First-principles data

compound, space group, case, method, remark, result
Ac2 Co1 Cu1 O6, C2/m, "neutral O-site vacancy (VO) (site 1 of 2), 40 atoms per supercell", r²SCAN, doubtful, mean density of states in a window of roughly ±0.4 eV centred on E_F 0.220 states/eV per atom; near-E_F spin polarization -7.60 %; total spin magnetic moment of the cell 4.005 Bohr magnetons; largest on-site spin moment 2.226 Bohr magnetons
ZrSSe, Pnma, "(010) surface, 7.7 Å film", PBEsol, -, ionization energy 5.52 eV
F2 O3 Sr2 Ti1, P4/nmm, "(1 0 0) face, film 7.5 angstroms in thickness", SevenNet-l3i5 (machine-learned potential), -, surface energy 0.46 J m⁻²
Au2 Ba1 Ga2, I4/mmm, "(1 0 0) face, film 4.5 angstroms in thickness", PBEsol, -, electron work function 3.66 eV
Hf2 Mg1 Ni2, -, "(100) thin film, thickness ≈ 7 Å, indices referred to the ordered cell", r²SCAN, -, theoretical energy gap 0.00 eV
Cu1 Rh3, C2/m, -, HSE06, -, mean density of states in a window of roughly ±0.4 eV centred on E_F 0.869 states/eV per atom
V3S4, P63/m, "W substituting for V, 1 in 12", HSE06, -, substitutional energy 1.14 eV
LaNi4Cu, P-6m2, "Ag substituting for Cu, 1 in 6", r²SCAN, -, mean density of states in a window of roughly ±0.4 eV centred on E_F 0.776 states/eV per atom; near-E_F spin polarization -43.86 %; largest on-site spin moment 0.361 Bohr magnetons
Ag1 Au1 K2 Te2, P-6m2, "(11-20) face, film 4.7 angstroms in thickness", WC, -, conduction band minimum below the vacuum level 1.76 eV
Ba4 C2 Cu1 Na1 O10, I-42m, "neutral Ba interstitial (Ba_i), 36 atoms per supercell", HSE06, -, largest host-atom relaxation distance 1.542 Å
S1 Te3 Zn4, P3m1, "Ga replacing Zn (GaZn) (site 4 of 4), 1/16 substitution", HSE06, doubtful, theoretical largest E_g near the Fermi energy 1.172 eV
Al1 B6 Hf2, P6/mmm, "(10-10) face, film 13.9 angstroms in thickness", PBEsol, -, electron work function 4.37 eV